Relaxed structures from a DFT study of these cases:
- solid Fe(C5H4Br)2 (C5H4Br has SMILES Brc1ccc[cH-]1); molecular crystal
- gaseous Fe(C5H4Br)2 (C5H4Br has SMILES Brc1ccc[cH-]1)

They can include metastable forms, forms that only their symmetry keeps from distorting, and reference structures, such as a clean host or a free molecule. Many lattices were held, and may come from another functional.

The crystal (Fe(C5H4Br)2), relaxed in rev-vdW-DF2 with the lattice free:
{"group": "P2_1", "cell": {"a": 6.247, "b": 10.003, "c": 7.824, "beta": 97.91}, "sites": [["Br", "2a", 0.0106, 0.1171, 0.5235], ["Br", "2a", 0.1208, 0.8782, 0.2006], ["C", "2a", 0.1317, 0.3281, 0.2855], ["C", "2a", 0.1965, 0.2343, 0.4215], ["C", "2a", 0.2412, 0.1093, 0.9972], ["C", "2a", 0.3031, 0.0139, 0.1311], ["C", "2a", 0.3216, 0.4015, 0.2581], ["C", "2a", 0.3927, 0.635, 0.9041], ["C", "2a", 0.4237, 0.2479, 0.4776], ["C", "2a", 0.4308, 0.1845, 0.9753], ["C", "2a", 0.4717, 0.5293, 0.8059], ["C", "2a", 0.4994, 0.8524, 0.6237], ["Fe", "2a", 0.3637, 0.2015, 0.2223], ["H", "2a", 0.0302, 0.8411, 0.7839], ["H", "2a", 0.0798, 0.1217, 0.9266], ["H", "2a", 0.2276, 0.6725, 0.8874], ["H", "2a", 0.3302, 0.4778, 0.1599], ["H", "2a", 0.3328, 0.8869, 0.6138], ["H", "2a", 0.3797, 0.4725, 0.702], ["H", "2a", 0.4382, 0.2674, 0.8862], ["H", "2a", 0.481, 0.6886, 0.4229]]}

A free molecule (2 Br, 10 C, 1 Fe and 8 H atoms), relaxed in rev-vdW-DF2:
21
pbc="F F F"
H -0.675 2.127 -1.752
H -2.567 0.273 -1.177
H -2.025 0.665 1.872
H -0.133 2.519 1.297
H 1.7 0.829 -2.083
H -1.364 -2.175 -1.152
H -0.797 -1.763 2.043
H 2.268 1.24 1.111
Br 1.767 -2.396 -1.914
Br 2.414 -1.927 1.728
C -0.516 1.052 -1.687
C -1.517 0.071 -1.383
C -0.96 0.475 1.753
C 0.041 1.456 1.449
C 0.738 0.379 -1.852
C -0.891 -1.218 -1.356
C -0.324 -0.807 1.833
C 1.305 0.79 1.338
C 0.495 -1.018 -1.656
C 1.071 -0.601 1.586
Fe -0.027 0.028 0.001

A free molecule (2 Br, 10 C, 1 Fe and 8 H atoms), relaxed in rev-vdW-DF2:
21
pbc="F F F"
H 2.195 -0.905 1.543
H -0.15 -2.244 1.786
H -2.373 -0.566 -1.437
H -0.418 -2.445 -1.447
H 1.631 1.754 1.364
H -2.169 -0.411 1.78
H -1.191 1.88 -1.627
H 1.978 -1.163 -1.666
Br -1.445 2.737 1.597
Br 2.027 2.06 -1.944
C 1.205 -0.455 1.593
C -0.036 -1.164 1.72
C -1.306 -0.377 -1.533
C -0.271 -1.371 -1.537
C 0.918 0.945 1.503
C -1.103 -0.208 1.71
C -0.693 0.913 -1.638
C 0.993 -0.705 -1.645
C -0.505 1.087 1.575
C 0.721 0.701 -1.705
Fe -0.008 -0.063 0.005

A free molecule (2 Br, 10 C, 1 Fe and 8 H atoms), relaxed in rev-vdW-DF2:
21
pbc="F F F"
H 0.761 1.533 2.21
H -1.872 1.417 1.588
H 0.528 -1.44 -2.337
H -1.923 -1.691 -1.214
H 2.167 1.757 -0.112
H -2.102 1.532 -1.128
H 2.376 -1.428 -0.335
H -1.604 -1.8 1.492
Br 0.568 1.883 -2.925
Br 1.387 -1.742 2.732
C 0.339 1.597 1.209
C -1.054 1.524 0.879
C 0.322 -1.55 -1.274
C -0.977 -1.671 -0.679
C 1.087 1.696 -0.009
C -1.183 1.576 -0.548
C 1.298 -1.524 -0.226
C -0.818 -1.72 0.745
C 0.141 1.68 -1.085
C 0.586 -1.628 1.013
Fe -0.026 -0.002 0.003
